Q: What does HSE06 ΔSCF on r2SCAN geometries give for C substituting for Al neighboring a missing O atom in sapphire (aluminum oxide) (charge +3, atom: C with 3 O at 1.29 to 1.30 Å, part of the defect) (remark: such values missed their lab check)?
A: The C 1s core-level binding energy shift relative to substitutional C on the Al site in charge state +1 is 0.66 eV.

Q: What does PBEsol ΔSCF on r2SCAN+rVV10 geometries give for a C atom (in C10H10ClHf; bonded to H, 2 C and Hf; one of 8 alike) of reacted HfCp2Cl2 (split into C10H10ClHf (on Ru) and Cl (on Ru)) on bare Ru(0001) (coverage 0.99 per nm²) (remark: not checked against measurements; other products may be lower; a charge-transfer final state, so the main line may lie higher)?
A: The core-level C 1s binding-energy shift (relative to C bonded to H, 2 C and Hf in gaseous HfCp2Cl2, after adding the adsorbate-free surface's work function) is -0.75 eV.